{"formula": "Ni2ZrSnO6", "sg": "R3", "case": "spins alternating (0001) planes", "xc": "HSE06", "calculated band gap [eV]": 4.67}
{"formula": "Fe5Mn3 intermetallic", "sg": "No. 139", "xc": "BLYP", "net moment [μB per atom]": 1.79}
{"formula": "LaIrGa5 intermetallic", "sg": "No. 123", "case": "constrained to the LaCoGa5 lattice", "xc": "r²SCAN", "density of states within about 0.2 eV of the Fermi level [states/eV per atom]": 0.276}
{"formula": "Hf6ZnAl5", "sg": "Cmmm", "xc": "PET-OMat-S (machine-learned potential)", "energy of formation [eV per atom]": -0.32}
{"formula": "SeOCl2", "sg": "No. 11", "case": "pressure: 0.5 GPa", "xc": "rev-vdW-DF2", "volume [Å³ per atom]": 22.9}
{"formula": "manganese zinc germanide (Mn3ZnGe2)", "sg": "No. 191", "xc": "HSE06", "calculated band gap [eV]": 0.00}
{"formula": "chromium vanadium phosphide (CrV3P4)", "sg": "No. 6", "case": "biaxially strained by +1% in the (001) plane", "xc": "HSEsol", "density of states within about 0.2 eV of the Fermi level [states/eV per atom]": 0.381, "energy relative to the unstrained cell [meV/atom]": 2.415, "mean in-plane stress, positive in tension [GPa]": 3.102}
{"formula": "Cs3Rb2CuBiSb", "sg": "R3m", "xc": "HSE06", "mean electron mass [electron masses]": 0.18}
{"formula": "niobium gallium carbide (Nb5Ga3C)", "sg": "No. 193", "xc": "r²SCAN", "density [g/cm³]": 8.238, "mean distance to the nearest neighbour [Å]": 2.490, "lattice constant a [Å]": 7.728, "lattice constant c [Å]": 5.345, "mean distance from the Ga site to its 11 nearest neighbours [Å]": 2.827}
{"formula": "Ir3Fe", "sg": "Cmcm", "case": "+2% biaxial strain in the (001) plane, other dimensions held", "xc": "PBEsol+DMFT", "largest lasting moment of a d shell in the paramagnet [μB]": 1.285, "largest instantaneous moment of a d shell [μB]": 2.215, "mass enhancement of the quasiparticles": 1.710}
{"formula": "ordered Ge0.125Si0.875", "sg": "No. 8", "case": "under biaxial strain of +1.6% in the (010) plane, other dimensions fixed", "xc": "PBEsol", "hole mass (harmonic mean over directions) [m_e]": 0.197, "energy relative to the unstrained cell [meV/atom]": 7.050, "mean in-plane stress, positive in tension [GPa]": 3.364}
{"formula": "LaCr2SiGeC", "sg": "P4mm", "xc": "vdW-DF2", "energy of formation [eV per atom]": -0.28}
{"formula": "Cs2MgSi", "sg": "Cmcm", "xc": "PBEsol", "mean electron mass [electron masses]": 0.15}
{"formula": "TiFe4In intermetallic", "sg": "No. 216", "case": "biaxially strained by +2.4% in the (111) plane", "xc": "LDA", "remark": "doubtful", "volume [Å³ per atom]": 12.6}
{"formula": "BiBa5AsO2", "sg": "No. 8", "xc": "HSE06", "calculated band gap [eV]": 1.67}
{"formula": "MnRu intermetallic", "sg": "No. 221", "xc": "r²SCAN", "net moment [μB per atom]": 1.56}